Computed values

PET-OMAD-S (machine-learned potential) predicts that the niobium(1 1 0) surface (No. 229) (6.9 Å film) has a surface energy of 2.1 J m⁻². Experiment gives Nb (Im-3m) a mean surface energy of 2.1 J/m² (high temperature, near melting point).
SevenNet-l3i5 (machine-learned potential) gives the Co2NiSi4Ti2(11-20) surface (No. 156) (5.6 Å film) a surface energy of 1.7 J m⁻².
MACE-MPA-0 (machine-learned potential) predicts that the (0 0 1) surface of aurostibite (gold diantimonide) (13.6 Å film) has a surface energy of 0.3 J m⁻².
MACE-MPA-0 (machine-learned potential) gives the CoCu(11-20) surface (No. 187) (6.2 Å film) a surface energy of 1.8 J m⁻².
LDA+U predicts that the (001) surface of TiGe2O6 (C2) (11.7 Å film) (remark: doubtful: it includes the strain energy of another functional's geometry) has a surface energy of 0.4 J m⁻².
DFT-PBE gives the ScZn3(0001) surface (No. 194) (6.5 Å film) (remark: doubtful: it includes the strain energy of another functional's geometry) a surface energy of 1.0 J m⁻².
PET-OMAD-S+D3(BJ) (machine-learned potential) predicts that the (11-20) surface of CdPbSeTe (P3m1) (9.2 Å film) has a surface energy of 0.3 J m⁻².
DFT-PBE predicts that the GaInO3(11-20) surface (No. 161) (10.5 Å film) (remark: doubtful: it includes the strain energy of another functional's geometry) has a surface energy of 1.0 J m⁻².
DFT-PBE predicts that the (001) surface of Co2Cu (C2/m) (11.3 Å film) has a surface energy of 1.8 J m⁻².
SevenNet-l3i5 (machine-learned potential) predicts that the m-hafnium oxide(0 0 1) surface (7.9 Å film) has a surface energy of 1.2 J m⁻².
DFT-PBE gives the (11-20) surface of ScCuS2 (P3m1) (3.8 Å film) a surface energy of 0.4 J m⁻².
DFT-PBE predicts that the (001) surface of TiNiSi (P4/nmm) (6.2 Å film) has a surface energy of 1.8 J m⁻².
WC predicts that the (11-20) surface of ScAlN2 (R-3m) (9.2 Å film) (remark: doubtful: it includes the strain energy of another functional's geometry) has a surface energy of 2.8 J m⁻².
PET-OMAD-S (machine-learned potential) gives the LiZn(0 0 1) surface (No. 227) (7.4 Å film) a surface energy of 0.9 J m⁻².
MACE-MPA-0 (machine-learned potential) gives the tantalum pentoxide(0 1 0) surface (No. 65) (19.7 Å film) a surface energy of 0.7 J m⁻².
EAM (force field) gives the (11-20) surface of CoAgCu (P3m1) (4.0 Å film) (remark: not the ground state) a surface energy of 1.5 J m⁻².